## TiSi3O8 in C2/m, #12, ε_biax = +2.25% in the (010) plane, all other strains zero
PBEsol+U results
computed band gap: 2.2 eV